Compound	Symmetry	Theory	Lowest optical phonon at the zone centre (negative if imaginary) [cm⁻¹]
Fe₅B₂	Cmmm	SevenNet-0 (machine-learned potential)	127.9
Zr₄CrZn₃	P4/mmm	MACE-MPA-0 (machine-learned potential)	55.21
Cr₄AuGaC₂	P6̄m2	MACE-MPA-0 (machine-learned potential)	50.19
Cd4ZnS3Se2	Cm	PET-MAD-S 1.6 (machine-learned potential)	39.20